Ti₃Rh₅/GaN(0001) stack by r²SCAN => interfacial energy 2.08 J/m2
CaSi on AlN(000-1) by r²SCAN => interfacial energy 1.62 J/m2
Sm/ZnO(101̄0) stack by r²SCAN => interfacial energy -9.42 J/m2
Mg/Si(111) stack by r²SCAN => interfacial energy 0.42 J/m2
RhSi/3C-SiC(001) stack by r²SCAN => interfacial energy 2.19 J/m2
NbSn2 on AlGaN2(0001) by r²SCAN => interfacial energy 1.43 J/m2
NiSi2 on Si(110), with segregated Zr by r²SCAN => interfacial energy 0.59 J/m2
MoSi₂/CdS(0001̄) stack by r²SCAN => interfacial energy 1.57 J/m2
LaGe/Si(111) stack by r²SCAN => interfacial energy 0.24 J/m2
CaAg/SiGe(001) stack by r²SCAN => interfacial energy -0.30 J/m2
RhSi on Si(001), with segregated Ag by r²SCAN => interfacial energy 1.34 J/m2
Sc₃RuC₄/N-terminated diamond(001) stack by r²SCAN => interfacial energy 1.60 J/m2